First-principles data

Calculations on tungsten-doped Zn2SnO4 (P4122) with W substituting on 3.12% of Zn sites (7.7×10²⁰ cm⁻³) (periodic array of neutral dopants, site beside 6 O, at the undoped r2SCAN lattice, site symmetry 2, no spin-orbit coupling) with DFT-r2SCAN (remark: not checked against measurements) yield a mean energy of the minority-spin W d level in the conduction band (above the valence band edge) of 5.17 eV, a bottom of the minority-spin W d level in the conduction band (above the valence band edge) of 4.84 eV, a top of the minority-spin W d level in the conduction band (above the valence band edge) of 5.58 eV, a filling of the minority-spin W d level in the conduction band of 0.0 % and a share on W of the minority-spin W d level in the conduction band of 45 %.